α-AlF3(01-12) + 1 AlF3, reaction Al(acnac)2* + F* + Hacnac(g) → Al(acnac)3* + HF(g) (acnac = 4-iminopent-2-en-2-olate) at the added Al atom (originally bonded to 5 F), cell area 1.92 nm² by ωB97M-V//r²SCAN+rVV10 (remark: not checked against measurements; a state may be metastable; crowded by its periodic images) → energy change on ligand uptake -0.49 eV